Q: What does r2SCAN+rVV10 give for the reaction CH3* → CH3(g) (desorption of a radical) at a surface As atom on otherwise clean GaAs(001)-β2(2×4) surface (a neighbouring As bears nothing, the dimer is a top one, 2.55 nm² cell) (remark: not checked against measurements)?
A: The desorption energy is 1.42 eV.

Q: What does rev-vdW-DF2//r2SCAN+rVV10 give for the reaction H* → H(g) (desorption of a radical) at a surface Si atom on 4H-SiC (0001) surface with all dangling bonds capped by H (in-plane supercell area 0.98 nm²) (remark: not checked against measurements)?
A: The desorption energy is 3.99 eV.

Task: estimate the r2SCAN+rVV10 result for the reaction CH3* → CH3(g) (desorption of a radical) at a surface In atom on otherwise clean InP(110) surface (with a bare neighbouring P atom, 1.47 nm² surface cell) (remark: not checked against measurements).
Answer: desorption energy 1.00 eV